DFT results

compound; space group; functional; result
monoclinic MgMn₃CrO₈; Cm, No. 8; r2SCAN+U; largest spin moment within a sphere 3.35 μB
Y2FePt4Ge3; P-4m2; r2SCAN meta-GGA; largest spin moment within a sphere 3.11 μB
monoclinic NiMnFeS₃; P2₁/m, No. 11; r2SCAN+rVV10; largest spin moment within a sphere 3.73 μB
Y2MnTe4; Fd-3m; r2SCAN+rVV10; largest spin moment within a sphere 4.41 μB
tetragonal NbFe₂B₂; I4/mmm, No. 139; r2SCAN meta-GGA; largest spin moment within a sphere 2.15 μB
CaAc2VO6; P21/c; r2SCAN+U; "largest spin moment within a sphere 0.78 μB; best other order less best altermagnet -1.9 meV per magnetic atom"
CoPd5Cu6; Immm; r2SCAN meta-GGA; largest spin moment within a sphere 1.97 μB
Sc4CoIr2; R-3m; r2SCAN meta-GGA; largest spin moment within a sphere 1.22 μB